Compound & Case & Method & Remark & Result \\
\hline
(100) silicon with a 2×1 dimer reconstruction and every dimer atom singly Cl-terminated & etch step (*Si)2(*SiCl)Si• + CCl4(g) → (*Si)2(*SiCl)SiCl + CCl3(g) (the dangling bond taking Cl from CCl4), 1.18 nm² cell & RPBE//r²SCAN+rVV10 & r2SCAN+rVV10 missed its lab check on barriers; no saddle was found; semilocal DFT tends to lower or remove radicals' barriers & overall activation energy (maximum energy rise from any state to any later state, desorption included) 0.00 eV \\
α-cristobalite SiO$_{2}$(101) with a single-silanol density of 4.9 × 10^14 cm⁻² & etch step (*O)3Si(CH3) + F(g) → (*O)3Si(CH2•) + HF(g) (F• taking H), 1.63 nm² cell & HSE06-D3(BJ)//r²SCAN+rVV10 & this method missed its lab check on barriers; no saddle was found; semilocal DFT tends to lower or remove radicals' barriers & overall energy barrier, desorption included (largest energy rise from any state to any later state) 0.57 eV \\